Calculated properties

crystal  symmetry  theory  result
RuYSb  Pnma  DFT-r2SCAN  per-atom electron population of the occupied Y(4d) states 2.2; centroid of the occupied Y 4d PDOS (EF = 0) -2.43 eV; per-atom electron population of the occupied Ru(4d) states 7.6; centroid of the occupied Ru 4d PDOS (EF = 0) -2.11 eV; per-atom electron population of the occupied Sb(5s) states 1.4; centroid of the occupied Sb 5s PDOS (EF = 0) -10.32 eV
C₈H₁₆CuIN₄S₂  C2/c  r²SCAN+rVV10  per-atom electron population of the occupied C(2p) states 2.7; mean energy of the filled carbon 2p states measured from the valence band edge -6.22 eV; per-atom electron population of the occupied S(3p) states 4.4; mean energy of the filled sulfur 3p states measured from the valence band edge -2.62 eV; per-atom electron population of the occupied I(5p) states 5.6; mean energy of the filled iodine 5p states measured from the valence band edge -1.78 eV
BaPdAuBi2  P21/m  r²SCAN+rVV10  per-atom electron population of the occupied Bi(6s) states 1.8; centroid of the occupied Bi 6s PDOS (EF = 0) -11.07 eV; per-atom electron population of the occupied Bi(6p) states 3.7; centroid of the occupied Bi 6p PDOS (EF = 0) -2.95 eV
Pd₄Si  Fdd2  DFT-r2SCAN  per-atom electron population of the occupied Pd(4d) states 9.3; centroid of the occupied Pd 4d PDOS (EF = 0) -2.90 eV; per-atom electron population of the occupied Si(3p) states 2.5; centroid of the occupied Si 3p PDOS (EF = 0) -4.76 eV
Mn₂NiNa₂O₆  C2/m  r²SCAN+U  per-atom electron population of the occupied Ni(3d) states 8.2; mean energy of the filled nickel 3d states measured from the valence band edge -2.45 eV; per-atom electron population of the occupied Mn(3d) states 4.8; mean energy of the filled manganese 3d states measured from the valence band edge -4.12 eV; per-atom electron population of the occupied O(2p) states 5.0; mean energy of the filled oxygen 2p states measured from the valence band edge -3.06 eV
Ga₇AgSr₂  P-4m2  DFT-r2SCAN  per-atom electron population of the occupied Ag(4d) states 9.7; centroid of the occupied Ag 4d PDOS (EF = 0) -5.24 eV; per-atom electron population of the occupied Ga(4s) states 1.1; centroid of the occupied Ga 4s PDOS (EF = 0) -6.56 eV; per-atom electron population of the occupied Ga(4p) states 2.4; centroid of the occupied Ga 4p PDOS (EF = 0) -3.17 eV
Ni₂LaSrSb₂  P-3m1  DFT-r2SCAN  per-atom electron population of the occupied Sb(5s) states 1.6; centroid of the occupied Sb 5s PDOS (EF = 0) -9.46 eV; per-atom electron population of the occupied Sb(5p) states 4.1; centroid of the occupied Sb 5p PDOS (EF = 0) -2.71 eV
NaScAs2O7  C2  DFT-r2SCAN  per-atom electron population of the occupied O(2p) states 5.0; mean energy of the filled oxygen 2p states measured from the valence band edge -2.04 eV
CuNi₃Ge  Cmcm  DFT-r2SCAN  per-atom electron population of the occupied Ge(4p) states 3.2; centroid of the occupied Ge 4p PDOS (EF = 0) -4.94 eV
KInMo2O8  Pnma  DFT-r2SCAN  per-atom electron population of the occupied K(3p) states 6.0; mean energy of the filled potassium 3p states measured from the valence band edge -10.94 eV; per-atom electron population of the occupied In(5s) states 0.5; mean energy of the filled indium 5s states measured from the valence band edge -5.22 eV; per-atom electron population of the occupied In(5p) states 0.7; mean energy of the filled indium 5p states measured from the valence band edge -3.59 eV
Hg₂Rb₃Cl₇  I4/mmm  r²SCAN+rVV10  per-atom electron population of the occupied Rb(4p) states 6.0; mean energy of the filled rubidium 4p states measured from the valence band edge -9.54 eV; per-atom electron population of the occupied Hg(5d) states 10; mean energy of the filled mercury 5d states measured from the valence band edge -5.73 eV; per-atom electron population of the occupied Cl(3p) states 5.7; mean energy of the filled chlorine 3p states measured from the valence band edge -1.91 eV
La₆GeP₂S₃  C2/m  r²SCAN+rVV10  per-atom electron population of the occupied La(5d) states 2.0; per-atom electron population of the occupied La(4f) states 0.2; centroid of the occupied La 4f PDOS (EF = 0) -2.26 eV; per-atom electron population of the occupied Ge(4s) states 1.3; centroid of the occupied Ge 4s PDOS (EF = 0) -7.54 eV; per-atom electron population of the occupied Ge(4p) states 3.0
Ga₂NiTi₆  P-62m  DFT-r2SCAN  per-atom electron population of the occupied Ti(3d) states 2.9; centroid of the occupied Ti 3d PDOS (EF = 0) -1.26 eV; per-atom electron population of the occupied Ni(3d) states 8.7; centroid of the occupied Ni 3d PDOS (EF = 0) -2.87 eV; per-atom electron population of the occupied Ga(4s) states 1.2; centroid of the occupied Ga 4s PDOS (EF = 0) -6.49 eV
Co₅MnGe₃  P6₃/mcm  DFT-r2SCAN  per-atom electron population of the occupied Mn(3d) states 5.7; centroid of the occupied Mn 3d PDOS (EF = 0) -2.67 eV; per-atom electron population of the occupied Co(3d) states 8.0; centroid of the occupied Co 3d PDOS (EF = 0) -2.03 eV; per-atom electron population of the occupied Ge(4s) states 1.4; centroid of the occupied Ge 4s PDOS (EF = 0) -9.91 eV
CuY₂Sb₄  P-4m2  r²SCAN+rVV10  per-atom electron population of the occupied Sb(5p) states 3.6; centroid of the occupied Sb 5p PDOS (EF = 0) -2.80 eV
GaRu₂Y₅  I4/mcm  DFT-r2SCAN  per-atom electron population of the occupied Y(4d) states 1.9; centroid of the occupied Y 4d PDOS (EF = 0) -1.85 eV; per-atom electron population of the occupied Ru(4d) states 7.6; centroid of the occupied Ru 4d PDOS (EF = 0) -1.94 eV; per-atom electron population of the occupied Ga(4s) states 1.3; centroid of the occupied Ga 4s PDOS (EF = 0) -6.22 eV
BiCu3Se4  Pmn21  DFT-r2SCAN  per-atom electron population of the occupied Bi(6s) states 1.9; centroid of the occupied Bi 6s PDOS (EF = 0) -11.07 eV; per-atom electron population of the occupied Bi(6p) states 2.4; per-atom electron population of the occupied Cu(3d) states 9.7; centroid of the occupied Cu 3d PDOS (EF = 0) -2.37 eV; per-atom electron population of the occupied Se(4p) states 4.7
RuAl12  Im-3  DFT-r2SCAN  per-atom electron population of the occupied Ru(4d) states 7.6; centroid of the occupied Ru 4d PDOS (EF = 0) -3.33 eV; per-atom electron population of the occupied Al(3p) states 2.1; centroid of the occupied Al 3p PDOS (EF = 0) -4.38 eV
Hg₄Te₂SeS  I-42m  r²SCAN+rVV10  per-atom electron population of the occupied Se(4p) states 5.0; centroid of the occupied Se 4p PDOS (EF = 0) -2.67 eV; per-atom electron population of the occupied S(3p) states 5.0; centroid of the occupied S 3p PDOS (EF = 0) -3.13 eV
NbKOI₄  C2  r²SCAN+rVV10  per-atom electron population of the occupied I(5p) states 5.3; mean energy of the filled iodine 5p states measured from the valence band edge -1.64 eV
Ag₄Sc₃La  P4/mmm  DFT-r2SCAN  per-atom electron population of the occupied La(5d) states 2.6; centroid of the occupied La 5d PDOS (EF = 0) -1.91 eV; per-atom electron population of the occupied La(4f) states 0.2; centroid of the occupied La 4f PDOS (EF = 0) -1.66 eV; per-atom electron population of the occupied Sc(3d) states 1.8; centroid of the occupied Sc 3d PDOS (EF = 0) -1.60 eV
Ba2(ClO2)4·7H2O  C2/c  r²SCAN+rVV10  per-atom electron population of the occupied O(2p) states 4.8; mean energy of the filled oxygen 2p states measured from the valence band edge -4.49 eV
Y2ZrP3  I4/mmm  DFT-r2SCAN  per-atom electron population of the occupied Y(4d) states 2.1; per-atom electron population of the occupied Zr(4d) states 2.8; per-atom electron population of the occupied P(3p) states 3.9; centroid of the occupied P 3p PDOS (EF = 0) -3.22 eV
HfNpSr₂S₆  P2₁/c  DFT-r2SCAN  per-atom electron population of the occupied Np(6d) states 2.4; per-atom electron population of the occupied Np(5f) states 3.9; mean energy of the filled neptunium 5f states measured from the valence band edge -0.70 eV; per-atom electron population of the occupied Hf(5d) states 2.6; per-atom electron population of the occupied S(3p) states 4.9; mean energy of the filled sulfur 3p states measured from the valence band edge -2.04 eV
Ga₄Ta₂Y  I4/mmm  DFT-r2SCAN  per-atom electron population of the occupied Ga(4p) states 2.2; centroid of the occupied Ga 4p PDOS (EF = 0) -3.31 eV
Ga₄Pt₃RhSr₂  P-4m2  DFT-r2SCAN  per-atom electron population of the occupied Ga(4p) states 2.2; centroid of the occupied Ga 4p PDOS (EF = 0) -3.29 eV
LaAgC₂O₆  C2/c  DFT-r2SCAN  per-atom electron population of the occupied Ag(4d) states 9.9; mean energy of the filled silver 4d states measured from the valence band edge -1.53 eV; per-atom electron population of the occupied La(5d) states 1.1; mean energy of the filled lanthanum 5d states measured from the valence band edge -4.52 eV; per-atom electron population of the occupied La(4f) states 0.2; mean energy of the filled lanthanum 4f states measured from the valence band edge -3.01 eV
AlCo₈Nb₃  P3m1  DFT-r2SCAN  per-atom electron population of the occupied Nb(4d) states 4.4; centroid of the occupied Nb 4d PDOS (EF = 0) -2.47 eV; per-atom electron population of the occupied Co(3d) states 7.7; centroid of the occupied Co 3d PDOS (EF = 0) -2.82 eV; per-atom electron population of the occupied Al(3p) states 2.6; centroid of the occupied Al 3p PDOS (EF = 0) -3.83 eV
Al₄Ac₃LaO₁₂  R-3m  DFT-r2SCAN  per-atom electron population of the occupied Ac(6d) states 1.1; mean energy of the filled actinium 6d states measured from the valence band edge -2.56 eV; per-atom electron population of the occupied Ac(5f) states 0.4; mean energy of the filled actinium 5f states measured from the valence band edge -2.22 eV; per-atom electron population of the occupied O(2p) states 5.0; mean energy of the filled oxygen 2p states measured from the valence band edge -2.07 eV
C2H24Co2N22O8  P-1  r²SCAN+rVV10  per-atom electron population of the occupied Co(3d) states 7.4; mean energy of the filled cobalt 3d states measured from the valence band edge -0.99 eV; per-atom electron population of the occupied C(2p) states 2.1; mean energy of the filled carbon 2p states measured from the valence band edge -5.91 eV; per-atom electron population of the occupied O(2p) states 4.4; mean energy of the filled oxygen 2p states measured from the valence band edge -3.44 eV
SnSbAsSe  R3m  r²SCAN+rVV10  per-atom electron population of the occupied Sn(5s) states 1.8; mean energy of the filled tin 5s states measured from the valence band edge -5.94 eV; per-atom electron population of the occupied Sn(5p) states 1.9; per-atom electron population of the occupied Sb(5s) states 1.8; mean energy of the filled antimony 5s states measured from the valence band edge -8.60 eV; per-atom electron population of the occupied Sb(5p) states 2.9
Mn₂YSr₃O₈  Amm2  r²SCAN+U  per-atom electron population of the occupied Y(4d) states 1.2; centroid of the occupied Y 4d PDOS (EF = 0) -3.96 eV; per-atom electron population of the occupied Mn(3d) states 4.9; centroid of the occupied Mn 3d PDOS (EF = 0) -4.83 eV; per-atom electron population of the occupied O(2p) states 5.1; centroid of the occupied O 2p PDOS (EF = 0) -3.68 eV